Calculated properties

LAK on r²SCAN geometries gives an O atom (bonded to 4 In; to 3 In without the defect; 2.41 Å from the defect) at an O vacancy holding one H (charge -1; as H on metal; the missing O was bonded to 2 In and 1 Ga; nearest metals In at 1.6 Å, Ga at 1.8 Å, In at 2.2 Å, In at 3.5 Å and In at 3.5 Å) in amorphous oxide of In and Ga in the atomic ratio 2:1 (remark: such values missed their lab check; a learned potential made the glass; it may ionize in a larger cell; metals trap two of the electrons, and in HSE06 such forms are almost never as stable as charge +1) a ¹⁷O QCC (C_Q) of -1.99 MHz.
HSE06 on r²SCAN geometries predicts that an O atom (bonded to 3 In and 1 Zn; 2.75 Å from the defect) at an O vacancy holding one H (charge -1; as H on metal; the missing O was bonded to 1 In, 1 Ga and 2 Zn; nearest metals Zn at 1.8 Å, Zn at 1.9 Å, Ga at 2.1 Å, In at 2.4 Å and In at 3.4 Å) in amorphous In-Ga-Zn oxide (In:Ga:Zn = 2:3:1) (remark: such values missed their lab check; a learned potential made the glass; metals trap two of the electrons, and in HSE06 such forms are almost never as stable as charge +1) has a ¹⁷O QCC (C_Q) of -1.28 MHz.
DFT (r2SCAN) gives an O atom (bonded to 2 Ga and 1 Zn at 1.83 to 2.05 Å) in amorphous In-Ga-Zn-O (In:Ga:Zn = 2:1:1) (quenched structure 8, no defects) (remark: such values missed their lab check; a learned potential made the glass) a ¹⁷O QCC (C_Q) of -5.10 MHz and a quadrupole asymmetry parameter η of 0.85.
DFT (r2SCAN) predicts that an O atom (bonded to 3 In and 1 Zn at 1.88 to 2.19 Å) in amorphous In-Ga-Zn-O (In:Ga:Zn = 3:1:1) (quenched structure 8, no defects) (remark: such values missed their lab check; a learned potential made the glass; the sign means little, as η is near 1) has a ¹⁷O QCC (C_Q) of -1.44 MHz and a quadrupole asymmetry parameter η of 0.91.
HSE06 on r²SCAN geometries gives an O atom (bonded to 1 In, 1 Ga and 2 Zn at 1.89 to 2.13 Å) in amorphous In-Ga-Zn-O (In:Ga:Zn = 3:2:1) (quenched structure 8, no defects) (remark: such values missed their lab check; a learned potential made the glass) a ¹⁷O QCC (C_Q) of 2.73 MHz.
HSE06 on r²SCAN geometries predicts that an O atom (bonded to 1 Ga and 2 Zn; 3.98 Å from the defect) at an O vacancy holding one H (charge -1; as H on metal; the missing O was bonded to 2 Ga and 1 Zn; nearest metals Ga at 1.5 Å, Ga at 1.6 Å, Zn at 2.0 Å, Ga at 3.5 Å and Zn at 3.5 Å) in amorphous In-Ga-Zn-O (In:Ga:Zn = 1:3:2) (remark: such values missed their lab check; a learned potential made the glass; metals trap two of the electrons, and in HSE06 such forms are almost never as stable as charge +1) has a ¹⁷O QCC (C_Q) of -3.33 MHz.
HSE06 on r²SCAN geometries predicts that an O atom (bonded to 3 In and 1 Zn at 2.10 to 2.19 Å) in amorphous oxide of In and Zn in the atomic ratio 2:1 (quenched structure 5, no defects) (remark: such values missed their lab check; a learned potential made the glass) has a ¹⁷O QCC (C_Q) of 2.37 MHz.
DFT (r2SCAN) predicts that an O atom (bonded to 2 In, 1 Ga and 1 Zn at 1.82 to 2.63 Å) in amorphous In-Ga-Zn-O (In:Ga:Zn = 2:1:3) (quenched structure 3, no defects) (remark: such values missed their lab check; a learned potential made the glass; the sign means little, as η is near 1) has a ¹⁷O QCC (C_Q) of -3.23 MHz and a quadrupole asymmetry parameter η of 0.91.
LAK on r²SCAN geometries predicts that an O atom (bonded to 2 Ga; to 3 Ga without the defect; 3.76 Å from the defect) at interstitial H (charge -1; as a hydroxyl; nearest metals Ga at 2.4 Å, Ga at 2.5 Å, Ga at 2.8 Å, Ga at 3.0 Å and Ga at 3.2 Å) in amorphous Ga-Zn oxide (Ga:Zn = 5:1) (remark: such values missed their lab check; a learned potential made the glass; metals trap two of the electrons; includes a lasting rearrangement of the glass) has a ¹⁷O QCC (C_Q) of -5.63 MHz.
DFT (r2SCAN) predicts that an O atom (bonded to 2 Ga and 1 Zn; 3.11 Å from the defect) at an O vacancy (charge 0; the missing O was bonded to 1 Ga and 2 Zn; nearest metals Ga at 1.5 Å, Zn at 1.8 Å, Zn at 2.1 Å, Ga at 2.8 Å and Ga at 3.3 Å) in amorphous oxide of Ga and Zn in the atomic ratio 1:1 (remark: such values missed their lab check; a learned potential made the glass) has a ¹⁷O QCC (C_Q) of 4.97 MHz and a quadrupole asymmetry parameter η of 0.72.
DFT (r2SCAN) gives an O atom (bonded to 1 In and 2 Ga; 2.93 Å from the defect) at interstitial H (charge -1; as H on metal; nearest metals In at 1.7 Å, Ga at 2.3 Å, Ga at 2.7 Å, Ga at 2.9 Å and Ga at 3.0 Å) in amorphous oxide of In and Ga in the atomic ratio 1:5 (remark: such values missed their lab check; a learned potential made the glass; usually not the lowest form at this charge; includes a lasting rearrangement of the glass) a ¹⁷O QCC (C_Q) of 3.84 MHz and a quadrupole asymmetry parameter η of 0.43.
HSE06 on r²SCAN geometries gives an O atom (bonded to 1 Ga and 3 Zn; 3.84 Å from the defect) at interstitial H (charge +1; as a hydroxyl; nearest metals Zn at 2.4 Å, Ga at 2.5 Å, Zn at 2.6 Å, Zn at 2.6 Å and Zn at 2.8 Å) in amorphous oxide of Ga and Zn in the atomic ratio 1:5 (remark: such values missed their lab check; a learned potential made the glass; includes a lasting rearrangement of the glass) a ¹⁷O QCC (C_Q) of 4.12 MHz.
HSE06 on r²SCAN geometries predicts that an O atom (bonded to 3 Ga and 1 Zn; 3.02 Å from the defect) at interstitial H (charge -1; as H on metal; nearest metals Ga at 1.6 Å, Zn at 2.1 Å, In at 2.8 Å, Zn at 3.0 Å and Zn at 3.2 Å) in amorphous In-Ga-Zn-O (In:Ga:Zn = 1:2:1) (remark: such values missed their lab check; a learned potential made the glass; usually not the lowest form at this charge) has a ¹⁷O QCC (C_Q) of 3.94 MHz.
DFT (r2SCAN) gives an O atom (bonded to 1 In and 2 Ga at 1.84 to 2.20 Å) in amorphous In-Ga oxide (In:Ga = 1:1) (defect-free, quenched sample 6) (remark: such values missed their lab check; a learned potential made the glass) a ¹⁷O QCC (C_Q) of -6.01 MHz and a quadrupole asymmetry parameter η of 0.62.
DFT (r2SCAN) predicts that an O atom (bonded to 3 In; 2.65 Å from the defect) at interstitial H (charge -1; as a hydroxyl; nearest metals In at 2.3 Å, In at 2.4 Å, In at 2.7 Å, In at 2.9 Å and In at 2.9 Å) in amorphous In-Ga oxide (In:Ga = 3:1) (remark: such values missed their lab check; a learned potential made the glass; metals trap two of the electrons, and in HSE06 such forms are almost never as stable as charge +1) has a ¹⁷O QCC (C_Q) of 3.58 MHz and a quadrupole asymmetry parameter η of 0.54.
HSE06 on r²SCAN geometries gives an O atom (bonded to 1 Ga and 2 Zn at 1.83 to 1.93 Å) in amorphous oxide of Ga and Zn in the atomic ratio 1:2 (quenched structure 3, no defects) (remark: such values missed their lab check; a learned potential made the glass) a ¹⁷O QCC (C_Q) of 4.76 MHz.
DFT (r2SCAN) predicts that an O atom (bonded to 1 In, 1 Ga and 1 Zn; 2.84 Å from the defect) at an O vacancy with one H 3.5 Å away (charge -1; as H on metal; the missing O was bonded to 3 In and 1 Zn; the metals nearest to the vacant site are Zn at 1.5 Å, Zn at 1.7 Å, Zn at 1.8 Å, Zn at 2.4 Å and Zn at 3.2 Å) in amorphous InGaZnO4 (remark: such values missed their lab check; a learned potential made the glass; metals trap two of the electrons, and in HSE06 such forms are almost never as stable as charge +1; includes a lasting rearrangement of the glass) has a ¹⁷O QCC (C_Q) of -3.68 MHz and a quadrupole asymmetry parameter η of 0.70.
LAK on r²SCAN geometries gives an O atom (neighbours In at 2.07 Å (which has 5 O), In at 2.12 Å (6 O), In at 2.13 Å (6 O); 2.69 Å from the defect) at interstitial H (charge -1; as H on metal; nearest metals In at 1.8 Å, Ga at 2.3 Å, In at 2.9 Å, In at 2.9 Å and In at 3.7 Å) in amorphous In-Ga-Zn-O (In:Ga:Zn = 10:1:1) (remark: such values missed their lab check; a learned potential made the glass; usually not the lowest form at this charge; the sign means little, as η is near 1) a ¹⁷O QCC (C_Q) of -3.33 MHz and a quadrupole asymmetry parameter η of 0.99.
DFT (r2SCAN) gives an O atom (bonded to 2 In and 3 Zn; to 1 In and 3 Zn without the defect; 3.10 Å from the defect) at interstitial H (charge -1; as a hydroxyl; nearest metals Zn at 2.2 Å, Zn at 2.4 Å, Zn at 2.5 Å, Zn at 2.5 Å and Zn at 2.6 Å) in amorphous oxide of In and Zn in the atomic ratio 1:3 (remark: such values missed their lab check; a learned potential made the glass; it may ionize in a larger cell; metals trap two of the electrons, and in HSE06 such forms are almost never as stable as charge +1) a ¹⁷O QCC (C_Q) of -2.49 MHz and a quadrupole asymmetry parameter η of 0.56.
DFT (r2SCAN) predicts that an O atom (bonded to 3 Ga and 1 Zn; 3.46 Å from the defect) at an O vacancy (charge 0; the missing O was bonded to 2 Ga and 2 Zn; nearest metals Ga at 1.6 Å, Ga at 1.8 Å, Zn at 2.5 Å, Zn at 2.6 Å and Zn at 2.8 Å) in amorphous oxide of Ga and Zn in the atomic ratio 2:1 (remark: such values missed their lab check; a learned potential made the glass) has a ¹⁷O QCC (C_Q) of -1.04 MHz and a quadrupole asymmetry parameter η of 0.83.
LAK on r²SCAN geometries gives an O atom (bonded to 1 In and 2 Ga; to 2 In and 2 Ga without the defect; 2.47 Å from the defect) at interstitial H (charge +1; as a hydroxyl; nearest metals Ga at 2.5 Å, In at 2.9 Å, In at 2.9 Å, Ga at 3.0 Å and Ga at 3.2 Å) in amorphous oxide of In and Ga in the atomic ratio 1:2 (remark: such values missed their lab check; a learned potential made the glass; the structure isn't a minimum in HSE06) a ¹⁷O QCC (C_Q) of 3.61 MHz.
HSE06 on r²SCAN geometries gives an O atom (bonded to 2 In and 1 Zn at 1.84 to 2.12 Å) in amorphous In-Ga-Zn oxide (In:Ga:Zn = 5:1:3) (defect-free, quenched sample 6) (remark: such values missed their lab check; a learned potential made the glass) a ¹⁷O QCC (C_Q) of 5.27 MHz.
DFT (r2SCAN) gives an O atom (bonded to 1 In and 2 Ga; 3.88 Å from the defect) at interstitial H (charge -1; as a hydroxyl; nearest metals Ga at 2.5 Å, In at 2.7 Å, In at 2.8 Å, In at 3.2 Å and Ga at 3.2 Å) in amorphous In-Ga-Zn-O (In:Ga:Zn = 1:4:1) (remark: such values missed their lab check; a learned potential made the glass; metals trap two of the electrons, and in HSE06 such forms are almost never as stable as charge +1) a ¹⁷O QCC (C_Q) of 4.78 MHz and a quadrupole asymmetry parameter η of 0.41.
LAK on r²SCAN geometries predicts that an O atom (bonded to 1 Ga and 2 Zn; 3.73 Å from the defect) at interstitial H (charge +1; as a hydroxyl; nearest metals Zn at 2.4 Å, Ga at 2.4 Å, Zn at 2.6 Å, In at 2.7 Å and Ga at 3.3 Å) in amorphous In-Ga-Zn-O (In:Ga:Zn = 1:1:4) (remark: such values missed their lab check; a learned potential made the glass; includes a lasting rearrangement of the glass) has a ¹⁷O QCC (C_Q) of 4.07 MHz.